## a-InGaZnO4 model prepared by cooling at 270 K/ps, O atom (bonded to 2 Ga and 1 Zn; 2.85 Å from the defect) at an O vacancy (charge +2; the missing O was bonded to 1 Ga and 2 Zn; nearest metals Ga at 2.0 Å, Ga at 3.0 Å, Zn at 3.0 Å, Zn at 3.0 Å and Ga at 3.1 Å)
HSE06 on r2SCAN geometries results
remark: such values missed their lab check; a learned potential made the glass; includes a lasting rearrangement of the glass
C_Q(¹⁷O): 5.43 MHz